r²SCAN gives intermetallic TaNiOs (Pnma) a bulk modulus of 273 GPa.
r²SCAN predicts that the lanthanum lutetium vanadium oxide La2LuV3O12 (C2/c) has a bulk modulus of 142 GPa.
r2SCAN+U gives V2WO8 (Pmmn) a bulk modulus of 100 GPa.
r²SCAN predicts that GaAgSi2As4 (I-4) has a bulk modulus of 74 GPa.
r2SCAN+rVV10 predicts that the thallium zinc tin telluride Tl2ZnSnTe4 (I-42m) has a bulk modulus of 28 GPa.
PBEsol predicts that intermetallic Co3IrGa4 (Im-3m) has a bulk modulus of 209 GPa.
r²SCAN predicts that 3R-InAgO2 has a bulk modulus of 127 GPa.
r²SCAN gives the potassium copper telluride KCu2Te2 (I4/mmm) a bulk modulus of 31 GPa.
r2SCAN+rVV10 gives the sodium aluminum bismuth antimonide NaAlBiSb3 (Pnma) a bulk modulus of 26 GPa.
PBEsol gives intermetallic Mg6Rh3Sn (P4/mmm) a bulk modulus of 69 GPa.
r²SCAN predicts that the scandium iridium germanide Sc4Ir7Ge6 (Im-3m) has a bulk modulus of 193 GPa.
r²SCAN predicts that ZnCu2SiTeSe3 (Cm) has a bulk modulus of 67 GPa.
r²SCAN predicts that the magnesium cobalt boride MgCoB4 (P6/mmm) has a bulk modulus of 177 GPa.
r2SCAN+U predicts that the strontium copper oxide Sr6Cu2O9 (P4/mnc) has a bulk modulus of 92 GPa.
r²SCAN gives the sodium copper fluoride NaCuF4 (I4/mcm) a bulk modulus of 43 GPa.
r²SCAN predicts that sulvanite-type VCu3Te4 has a bulk modulus of 34 GPa.